1. ZrPd6Bi (space group P4/mmm): r²SCAN (remark: doubtful) near-Fermi-level density of states (DOS, window half-width ≈ 0.2 eV) 0.435 states/eV per atom